{"formula": "tetragonal iridium(IV) oxide", "sg": "P4₂/mnm", "case": "-3% uniaxial strain along [001]", "xc": "DFT-PBEsol", "mean transverse strain ε_trans [%]": 1.150}
{"formula": "trigonal Hf₃V₂S₂Se₈", "sg": "P3m1", "case": "+0.8% uniaxial strain along [1-100]", "xc": "PBE+D3(BJ)", "mean transverse strain ε_trans [%]": -0.180}
{"formula": "trigonal ZrTaWC₃", "sg": "P3̄m1", "case": "-2.4% uniaxial strain along [1-100]", "xc": "DFT-PBEsol", "mean transverse strain ε_trans [%]": 0.644}
{"formula": "MoAl3", "sg": "I4/mmm", "case": "-0.8% uniaxial strain along [110]", "xc": "DFT-PBEsol", "mean transverse strain ε_trans [%]": 0.133}